- Fe3O(TeO3)3Cl (P21/c): r²SCAN+U electrons per atom (filled shells, Cl 3p) 5.6, band centre from the valence band top (filled shells, Cl 3p) -1.24 eV, electrons per atom (filled shells, O 2p) 5.1, band centre from the valence band top (filled shells, O 2p) -2.92 eV
- C10H10CdCl4N2 (C2/c): DFT-HSE06 calculated band gap 2.9 eV
- Sr3Ni2Cu2P4 (P-3m1, #164): DFT-r2SCAN volume 19 Å³/atom
- Rb2LiBiCl6 (Fm-3m, #225): r²SCAN+rVV10 electron effective mass 0.75 m_e
- Sr2Ni4InGe3 (P-4m2, #115): DFT-r2SCAN field gradient Vzz (Sr) 1.94 ×10²¹ V/m², field gradient's asymmetry (Sr) 0.45, quadrupole coupling size (Sr) 14.3 MHz, highest NQR line (Sr) 2.35 MHz, field gradient Vzz (In) -7.06 ×10²¹ V/m², field gradient's asymmetry (In) 0.00
- AgPaS3 (Pmc21, #26): DFT-r2SCAN band centre from the Fermi level (filled shells, S 3p) -3.25 eV
- La2Fe2In (P4/mbm): DFT-r2SCAN volume 24 Å³/atom
- K2TlCdCl5 (Immm, #71): r²SCAN+rVV10 mean Bader basin volume (K) 21.4 Å³, mean Bader basin volume (Tl) 35.6 Å³, mean Bader basin volume (Cd) 14.9 Å³, mean Bader basin volume (Cl) 32.9 Å³